1. amorphous In-Ga oxide (In:Ga = 1:1), O atom (bonded to 3 Ga; 2.75 Å from the defect) at an O vacancy holding two H (charge 0; as two H on metals; the missing O was bonded to 3 Ga; nearest metals Ga at 1.6 Å, Ga at 2.1 Å, Ga at 2.4 Å, In at 3.3 Å and Ga at 3.4 Å): LAK on r²SCAN geometries (remark: such values missed their lab check; a learned potential made the glass; includes a lasting rearrangement of the glass) ¹⁷O C_Q 5.69 MHz
2. amorphous In-Ga-Zn oxide (In:Ga:Zn = 2:3:1), O atom (bonded to 3 Ga at 1.86 to 1.89 Å), defect-free, quenched sample 5: r²SCAN with semicore states (remark: such values missed their lab check; a learned potential made the glass) ¹⁷O C_Q 4.46 MHz
3. amorphous In-Zn oxide (In:Zn = 1:2), O atom (bonded to 1 In and 3 Zn; 3.25 Å from the defect) at an O vacancy (charge 0; the missing O was bonded to 2 In and 2 Zn; nearest metals In at 1.5 Å, Zn at 1.9 Å, Zn at 2.4 Å, In at 2.5 Å and Zn at 2.9 Å): HSE06 on r²SCAN geometries (remark: such values missed their lab check; a learned potential made the glass; includes a lasting rearrangement of the glass) ¹⁷O C_Q 3.14 MHz
4. amorphous phase of In-Ga-Zn-O with 2:1:2 cation stoichiometry, O atom (bonded to 2 In and 2 Ga; 2.79 Å from the defect) at an O vacancy holding one H (charge +1; as H on metal; the missing O was bonded to 2 In and 1 Zn; nearest metals In at 2.1 Å, Zn at 2.5 Å, Zn at 2.6 Å, In at 2.7 Å and Zn at 3.2 Å): LAK on r²SCAN geometries (remark: such values missed their lab check; a learned potential made the glass) ¹⁷O C_Q 2.75 MHz
5. low-density amorphous InGaZnO4 (4.75 g/cm³), O atom (bonded to 1 In, 1 Ga and 2 Zn; 3.11 Å from the defect) at an O vacancy (charge +2; the missing O was bonded to 1 In, 1 Ga and 2 Zn; nearest metals Zn at 1.9 Å, Ga at 2.2 Å, In at 2.6 Å, Zn at 2.7 Å and Zn at 3.0 Å): LAK on r²SCAN geometries (remark: such values missed their lab check; a learned potential made the glass; includes a lasting rearrangement of the glass) ¹⁷O C_Q 3.58 MHz
6. In-Ga-O in the amorphous phase (In:Ga at. ratio 2:1), O atom (bonded to 3 In and 1 Ga; 2.59 Å from the defect) at an O vacancy (charge +2; the missing O was bonded to 1 In and 2 Ga; nearest metals Ga at 2.1 Å, In at 2.2 Å, Ga at 2.6 Å, Ga at 2.8 Å and In at 3.6 Å): LAK on r²SCAN geometries (remark: such values missed their lab check; a learned potential made the glass; includes a lasting rearrangement of the glass) ¹⁷O C_Q 3.34 MHz
7. Ga-Zn-O in the amorphous phase (Ga:Zn at. ratio 1:5), O atom (bonded to 1 Ga and 3 Zn; 3.70 Å from the defect) at interstitial H (charge +1; as a hydroxyl; nearest metals Zn at 2.4 Å, Zn at 2.5 Å, Zn at 2.5 Å, Zn at 2.6 Å and Zn at 2.8 Å): HSE06 on r²SCAN geometries (remark: such values missed their lab check; a learned potential made the glass; includes a lasting rearrangement of the glass) ¹⁷O C_Q 2.65 MHz
8. In-Ga-O in the amorphous phase (In:Ga at. ratio 1:2), O atom (bonded to 3 Ga; 2.33 Å from the defect) at an O vacancy holding one H (charge -1; as H on metal; the missing O was bonded to 2 Ga; nearest metals Ga at 1.4 Å, Ga at 1.7 Å, Ga at 2.6 Å, In at 2.9 Å and In at 3.5 Å): DFT-r2SCAN (remark: such values missed their lab check; a learned potential made the glass; metals trap two of the electrons, and in HSE06 such forms are almost never as stable as charge +1) ¹⁷O C_Q 4.38 MHz, EFG tensor asymmetry 0.50
9. Ga-Zn-O in the amorphous phase (Ga:Zn at. ratio 5:1), O atom (bonded to 3 Ga at 1.83 to 2.00 Å), defect-free quenched configuration #4: LAK on r²SCAN geometries (remark: such values missed their lab check; a learned potential made the glass; the sign means little, as η is near 1) ¹⁷O C_Q 4.13 MHz
10. In2O3 in the amorphous state, O atom (bonded to 4 In; 3.02 Å from the defect) at an O vacancy (charge 0; the missing O was bonded to 4 In; nearest metals In at 2.0 Å, In at 2.2 Å, In at 2.5 Å, In at 2.5 Å and In at 3.4 Å): HSE06 on r²SCAN geometries (remark: such values missed their lab check; a learned potential made the glass; it may ionize in a larger cell; the sign means little, as η is near 1) ¹⁷O C_Q 2.19 MHz
11. amorphous phase of In-Ga-Zn-O with 1:4:1 cation stoichiometry, O atom (bonded to 1 In and 2 Ga; 2.71 Å from the defect) at an O vacancy holding one H (charge +1; as H on metal; the missing O was bonded to 1 In and 2 Ga; nearest metals Ga at 2.0 Å, In at 2.1 Å, Ga at 2.2 Å, Ga at 3.1 Å and In at 3.6 Å): HSE06 on r²SCAN geometries (remark: such values missed their lab check; a learned potential made the glass) ¹⁷O C_Q 5.44 MHz
12. In-Zn-O in the amorphous phase (In:Zn at. ratio 2:1), O atom (bonded to 3 In; to 3 In and 1 Zn without the defect; 2.62 Å from the defect) at an O vacancy (charge 0; the missing O was bonded to 4 In; nearest metals In at 1.4 Å, In at 2.0 Å, In at 2.4 Å, In at 2.8 Å and Zn at 3.7 Å): LAK on r²SCAN geometries (remark: such values missed their lab check; a learned potential made the glass) ¹⁷O C_Q 4.15 MHz
13. amorphous phase of In-Ga-Zn-O with 1:3:6 cation stoichiometry, O atom (bonded to 1 In, 1 Ga and 2 Zn at 1.90 to 2.28 Å), defect-free quenched configuration #5: r²SCAN with semicore states (remark: such values missed their lab check; a learned potential made the glass) ¹⁷O C_Q -2.03 MHz
14. amorphous phase of In-Ga-Zn-O with 1:2:1 cation stoichiometry, O atom (bonded to 1 In and 2 Ga; 3.89 Å from the defect) at an O vacancy with one H 3.9 Å away (charge -1; as H on metal; the missing O was bonded to 2 Ga and 1 Zn; the metals nearest to the vacant site are Ga at 1.3 Å, Ga at 2.1 Å, In at 2.1 Å, Ga at 3.3 Å and Ga at 3.4 Å): HSE06 on r²SCAN geometries (remark: such values missed their lab check; a learned potential made the glass; metals trap two of the electrons, and in HSE06 such forms are almost never as stable as charge +1; the sign means little, as η is near 1) ¹⁷O C_Q 5.55 MHz
15. amorphous phase of In-Ga-Zn-O with 5:1:6 cation stoichiometry, O atom (bonded to 1 In, 1 Ga and 1 Zn; 3.83 Å from the defect) at an O vacancy (charge +2; the missing O was bonded to 2 In and 2 Zn; nearest metals Zn at 2.1 Å, In at 2.2 Å, In at 2.6 Å, Zn at 2.8 Å and Zn at 3.1 Å): HSE06 on r²SCAN geometries (remark: such values missed their lab check; a learned potential made the glass) ¹⁷O C_Q 5.25 MHz
16. Ga2O3 in the amorphous state, O atom (bonded to 4 Ga; 2.78 Å from the defect) at an O vacancy holding one H (charge -1; as H on metal; the missing O was bonded to 3 Ga; nearest metals Ga at 1.4 Å, Ga at 1.5 Å, Ga at 2.6 Å, Ga at 2.8 Å and Ga at 3.4 Å): LAK on r²SCAN geometries (remark: such values missed their lab check; a learned potential made the glass; the structure isn't a minimum in HSE06; metals trap two of the electrons) ¹⁷O C_Q -1.93 MHz
17. In-Ga-O in the amorphous phase (In:Ga at. ratio 1:5), O atom (bonded to 3 Ga; 3.26 Å from the defect) at interstitial H (charge +1; as a hydroxyl; nearest metals Ga at 2.3 Å, Ga at 2.6 Å, Ga at 2.8 Å, Ga at 2.8 Å and Ga at 2.8 Å): LAK on r²SCAN geometries (remark: such values missed their lab check; a learned potential made the glass) ¹⁷O C_Q 5.59 MHz
18. amorphous In-Ga-Zn oxide (In:Ga:Zn = 1:1:4), O atom (bonded to 4 Zn; to 3 Zn without the defect; 3.91 Å from the defect) at an O vacancy with one H 2.9 Å away (charge -1; as H on metal; the missing O was bonded to 4 Zn; the metals nearest to the vacant site are Zn at 1.1 Å, Zn at 1.6 Å, Zn at 2.2 Å, Zn at 3.2 Å and Zn at 3.3 Å): LAK on r²SCAN geometries (remark: such values missed their lab check; a learned potential made the glass; metals trap two of the electrons, and in HSE06 such forms are almost never as stable as charge +1; includes a lasting rearrangement of the glass) ¹⁷O C_Q 1.25 MHz
19. In-Zn-O in the amorphous phase (In:Zn at. ratio 1:5), O atom (bonded to 4 Zn; 3.19 Å from the defect) at an O vacancy with one H 2.2 Å away (charge -1; as H on metal; the missing O was bonded to 4 Zn; the metals nearest to the vacant site are Zn at 1.6 Å, Zn at 1.6 Å, Zn at 1.9 Å, Zn at 2.3 Å and Zn at 3.4 Å): HSE06 on r²SCAN geometries (remark: such values missed their lab check; a learned potential made the glass; it may ionize in a larger cell; metals trap two of the electrons, and in HSE06 such forms are almost never as stable as charge +1) ¹⁷O C_Q 1.81 MHz
20. Ga-Zn-O in the amorphous phase (Ga:Zn at. ratio 2:1), O atom (neighbours Ga at 1.91 Å (which has 4 O), Ga at 1.97 Å (4 O), Ga at 2.09 Å (5 O), Zn at 2.25 Å (4 O); 2.0 Å from the defect) at an O vacancy (charge +2; the missing O was bonded to 2 Ga and 1 Zn; nearest metals Zn at 1.9 Å, Ga at 1.9 Å, Ga at 3.0 Å, Zn at 3.3 Å and Ga at 3.5 Å): DFT-r2SCAN (remark: such values missed their lab check; a learned potential made the glass) ¹⁷O C_Q -3.02 MHz, EFG tensor asymmetry 0.31
21. amorphous phase of In-Ga-Zn-O with 1:1:2 cation stoichiometry, O atom (bonded to 2 In, 1 Ga and 1 Zn; 3.30 Å from the defect) at an O vacancy holding one H (charge +1; as H on metal; the missing O was bonded to 1 In and 2 Zn; nearest metals Zn at 1.9 Å, Zn at 1.9 Å, In at 2.8 Å, Ga at 3.2 Å and Ga at 3.4 Å): LAK on r²SCAN geometries (remark: such values missed their lab check; a learned potential made the glass) ¹⁷O C_Q -2.35 MHz
22. amorphous phase of In-Ga-Zn-O with 2:1:3 cation stoichiometry, O atom (bonded to 2 In and 2 Zn; 3.91 Å from the defect) at interstitial H (charge -1; as a hydroxyl; nearest metals Zn at 2.2 Å, In at 2.4 Å, In at 2.6 Å, Zn at 2.7 Å and Zn at 2.8 Å): HSE06 on r²SCAN geometries (remark: such values missed their lab check; a learned potential made the glass; it may ionize in a larger cell; metals trap two of the electrons, and in HSE06 such forms are almost never as stable as charge +1) ¹⁷O C_Q 2.84 MHz
23. In-Zn-O in the amorphous phase (In:Zn at. ratio 1:3), O atom (bonded to 1 In and 3 Zn; 3.03 Å from the defect) at interstitial H (charge -1; as H on metal; nearest metals Zn at 1.6 Å, Zn at 2.4 Å, Zn at 2.4 Å, Zn at 2.7 Å and Zn at 3.2 Å): HSE06 on r²SCAN geometries (remark: such values missed their lab check; a learned potential made the glass; usually not the lowest form at this charge; includes a lasting rearrangement of the glass) ¹⁷O C_Q 1.57 MHz
24. In-Zn-O in the amorphous phase (In:Zn at. ratio 5:1), O atom (bonded to 4 In; 2.44 Å from the defect) at an O vacancy holding two H (charge 0; as two H on metals; the missing O was bonded to 3 In; nearest metals In at 2.0 Å, In at 2.3 Å, In at 2.5 Å, Zn at 2.9 Å and In at 3.4 Å): LAK on r²SCAN geometries (remark: such values missed their lab check; a learned potential made the glass) ¹⁷O C_Q -1.77 MHz